| Crystal | Case | Functional | Remark | Average length of the stretching bonds [Å] |
|---|---|---|---|---|
| amorphous InGaZnO4 surface with 6.9 OH groups per nm² | band of the O-H stretch of OH bonded to Ga (one mode per cell) at the reacting site before the step O-H* + O-SiH3* → (O)2SiH2* + H2 (earlier: SiH3(NiPr2) binds at O-H and loses NiPr2 as HNiPr2), cell area 1.2 nm² | DFT (PBEsol) | one small patch, and a learned potential made the glass | 0.972 |
| clean Ir(111) | band of the antisymmetric C-H stretch of CH3 bonded to C (4 modes per cell) at the reacting site before the step ZnEt* → Zn* + Et* (earlier: ZnEt2 dissociates at its bond to Et), cell area 1.0 nm² | rev-vdW-DF2 | - | 1.106 |